Simulation summary

Within r2SCAN+rVV10, the reaction Si-H* + MoO2Cl2 → Si-MoO2Cl* + HCl on 4H-SiC(0001) with 1 ML of H (one atop each surface Si) (0.98 nm² cell) (remark: on the hexagonally stacked one of this polytype's two terraces) is found to have a newly formed Mo-Si bond length in the product of 2.69 angstrom.

The reaction MoO2Cl2 → MoO2Cl* + Cl* (dissociative adsorption) on Si(100)-p(2×2) with tilted dimers and no adsorbates (1.18 nm² cell) was studied in r2SCAN+rVV10, where its new Mo-Si bond length in the product equals 2.50 angstrom and its new Cl-Si bond length in the product equals 2.07 angstrom.